| Crystal | Space group | System | Method | Remark | Result |
|---|---|---|---|---|---|
| ordered WSe1.25Te0.75 | Cm | uniaxial [001] strain of +0.75% | PBE+D3(BJ) | - | maximum first-shell Te–neighbour separation r_max 2.729 Å; mean ε_trans -0.125 % |
| γ-TeO2 | P2_12_12_1 | uniaxial [100] strain of +2.4% | PBE | - | maximum first-shell Te–neighbour separation r_max 2.209 Å; mean ε_trans -0.168 % |
| SnGe4SeTe4 | Cm | -1% biaxial strain in the (010) plane | r2SCAN | - | maximum first-shell Te–neighbour separation r_max 3.325 Å; lattice strain Δd/d0 of the (010) planes 0.446 % |
| ordered Sc2Se1.5Te1.5 | C2 | - | PBEsol | - | maximum first-shell Te–neighbour separation r_max 2.936 Å |
| Bi4O4TeSe | Cmmm | - | r2SCAN | - | maximum first-shell Te–neighbour separation r_max 3.947 Å |
| ZrSnTe4 | P2/m | +2% uniaxial strain along [001] | PBE+D3(BJ) | - | maximum first-shell Te–neighbour separation r_max 3.066 Å; mean ε_trans -0.682 % |
| W3TaSe5Te3 | Pm | uniaxial [100] strain of +0.75% | PBE+D3(BJ) | - | maximum first-shell Te–neighbour separation r_max 2.781 Å; mean ε_trans -0.125 % |
| AuTeI | P2_1/c | -3% biaxial strain parallel to (010) | PBE+D3(BJ) | - | maximum first-shell Te–neighbour separation r_max 2.697 Å; lattice strain Δd/d0 of the (010) planes 3.580 % |
| Te | C2/m | at 1 GPa | PBEsol | doubtful | maximum first-shell Te–neighbour separation r_max 3.189 Å |
| WSTe | Pm | +1% biaxial strain parallel to (001) | rev-vdW-DF2 | - | maximum first-shell Te–neighbour separation r_max 2.745 Å; lattice strain Δd/d0 of the (001) planes -0.512 % |
| ordered WS1.5Te0.5 | Imm2 | uniaxial [100] strain of -0.5% | PBE+D3(BJ) | - | maximum first-shell Te–neighbour separation r_max 2.716 Å; mean ε_trans 0.082 % |
| ordered W0.5Mo0.5Se1.75Te0.25 | Pm | -1.5% biaxial strain parallel to (100) | rev-vdW-DF2 | - | maximum first-shell Te–neighbour separation r_max 2.710 Å; lattice strain Δd/d0 of the (100) planes 1.065 % |
| ordered Cd0.75Hg0.25Te | Cm | -1% biaxial strain parallel to (010) | PBEsol | - | maximum first-shell Te–neighbour separation r_max 2.814 Å; lattice strain Δd/d0 of the (010) planes 1.060 % |
| AgAlTe2 | Pm | +1.5% uniaxial strain along [100] | PBEsol | - | maximum first-shell Te–neighbour separation r_max 2.843 Å; mean ε_trans -0.599 % |
| Zn3STe2 | Cm | +1.5% biaxial strain parallel to (010) | PBE | - | maximum first-shell Te–neighbour separation r_max 2.725 Å; lattice strain Δd/d0 of the (010) planes -0.963 % |
| ordered Mo0.75W0.25Te2 | Imm2 | -2% biaxial strain parallel to (010) | r²SCAN+rVV10 | - | maximum first-shell Te–neighbour separation r_max 2.714 Å; lattice strain Δd/d0 of the (010) planes 1.066 % |
| InGaSeTe | Ima2 | -3.6% biaxial strain in the (001) plane | r2SCAN | - | maximum first-shell Te–neighbour separation r_max 2.812 Å; lattice strain Δd/d0 of the (001) planes 4.952 % |
| ordered MoSe0.75Te1.25 | Pm | uniaxial [010] strain of +2% | rVV10 | - | maximum first-shell Te–neighbour separation r_max 2.839 Å; mean ε_trans -0.822 % |
| BiSbSe2Te | C2/m | uniaxial [001] strain of -3% | PBE+D3(BJ) | - | maximum first-shell Te–neighbour separation r_max 3.186 Å; mean ε_trans 1.069 % |
| TiSiTe2 | Pmm2 | external pressure of 4.5 GPa | rev-vdW-DF2 | - | maximum first-shell Te–neighbour separation r_max 3.012 Å; relative volume change -9.015 % |
| ordered Zr1.5Ti0.5O3Te | Pm | +1.6% biaxial strain parallel to (010) | r2SCAN | - | maximum first-shell Te–neighbour separation r_max 2.910 Å |
| InGaTe2 | I222 | +2% biaxial strain in the (010) plane | PBEsol | - | maximum first-shell Te–neighbour separation r_max 2.832 Å; lattice strain Δd/d0 of the (010) planes -1.793 % |
| PtVTe4 | P2/m | -3% biaxial strain parallel to (100) | PBE+D3(BJ) | - | maximum first-shell Te–neighbour separation r_max 2.729 Å; lattice strain Δd/d0 of the (100) planes 4.048 % |
| Cd3Se2Te | Cmc21 | - | PBEsol | - | maximum first-shell Te–neighbour separation r_max 2.804 Å |
| YLaTe6 | Amm2 | -0.5% biaxial strain parallel to (001) | PBE+D3(BJ) | - | maximum first-shell Te–neighbour separation r_max 3.375 Å; lattice strain Δd/d0 of the (001) planes 0.285 % |
| HgCd5Se3Te3 | Cm | uniaxial [100] strain of +1% | PBEsol | - | maximum first-shell Te–neighbour separation r_max 2.817 Å; mean ε_trans -0.364 % |
| ordered MoTe0.5S1.5 | Cm | uniaxial [001] strain of +1% | PBE+D3(BJ) | - | maximum first-shell Te–neighbour separation r_max 2.709 Å; mean ε_trans -0.191 % |
| ordered Zn0.75Cd0.25S0.5Se0.25Te0.25 | Cm | +1% biaxial strain parallel to (001) | r2SCAN | - | maximum first-shell Te–neighbour separation r_max 2.735 Å; lattice strain Δd/d0 of the (001) planes -0.865 % |
| ordered PbS0.5Se0.25Te0.25 | Pmm2 | external pressure of 4 GPa | rev-vdW-DF2 | - | maximum first-shell Te–neighbour separation r_max 3.041 Å; relative volume change -8.628 % |
| SnGeSb2Te5 | Cm | +2% biaxial strain parallel to (010) | PBEsol | - | maximum first-shell Te–neighbour separation r_max 3.396 Å; lattice strain Δd/d0 of the (010) planes -0.089 % |
| ZrAg2BaTe4 | Cmm2 | external pressure of 2 GPa | PBE | - | maximum first-shell Te–neighbour separation r_max 2.981 Å; relative volume change -8.544 % |
| ordered PbSe0.5Te0.5 | Pmc2_1 | -1.5% biaxial strain parallel to (100) | PBEsol | - | maximum first-shell Te–neighbour separation r_max 3.156 Å; lattice strain Δd/d0 of the (100) planes 1.112 % |